{"formula": "orthorhombic Au4In3Sn", "sg": "No. 25", "xc": "r2SCAN+rVV10", "majority-minus-minority spin polarisation of the current [%]": 0.00, "root-mean-square Fermi speed ⟨v_F²⟩^(1/2) [10⁵ m/s]": 11.30, "minimum plasma frequency over all directions [eV]": 5.93, "ρ_0λ [10⁻¹⁶ Ω m²]": 12.4, "minimum ρλ over the transport axes [10⁻¹⁶ Ω m²]": 10.9, "resistivity–mean free path product along the least favorable axis [10⁻¹⁶ Ω m²]": 16.4}
{"formula": "CuPt-type In0.5Ga0.5As", "xc": "HSEsol", "low-frequency dielectric constant": 14}
{"formula": "La3PbC", "sg": "Pm-3m", "xc": "PBEsol, quasi-harmonic to first order", "α_L (directional mean, 300 K, PBEsol) [ppm/K]": 6.0, "average linear thermal expansion coefficient from 300 to 1000 K calculated with PBEsol [ppm/K]": 6.2, "average Grüneisen parameter at 300 K (PBEsol)": 0.78, "thermal pressure coefficient αK_T at 300 K (PBEsol) [MPa/K]": 1.15}
{"formula": "tetragonal MoCuZn2", "sg": "No. 123", "xc": "r²SCAN", "shear modulus [GPa]": 84, "Young's modulus [GPa]": 216}
{"formula": "trigonal Na2PdC2", "sg": "No. 164", "xc": "HSE06", "formation energy [eV/atom]": 0.0}
{"formula": "cubic Sr6HfSe8", "sg": "No. 225", "xc": "r²SCAN", "formation energy [eV/atom]": -2.2}
{"formula": "MgMnGe2O6", "sg": "C2/c", "xc": "r2SCAN+U", "shear modulus [GPa]": 62, "Young's modulus [GPa]": 160}
{"formula": "tetragonal Al2GeTe", "sg": "No. 122", "xc": "Boltzmann equation in r2SCAN+rVV10", "fraction of the phonon thermal conductivity carried by interband tunneling at 300 K (r2SCAN BTE) [%]": 0.66, "lattice thermal conductivity anisotropy ratio κ_max/κ_min at 300 K (BTE, r2SCAN)": 1.09, "r2SCAN BTE phonon thermal conductivity κ_ph in the direction of poorest heat conduction at 300 K [W m⁻¹ K⁻¹]": 21.54, "average frequency-normalised phonon linewidth at 300 K (Boltzmann transport, r2SCAN) [%]": 0.72, "BTE-calculated mean phonon thermal conductivity κ_ph at 300 K using the r²SCAN functional [W m⁻¹ K⁻¹]": 22.77}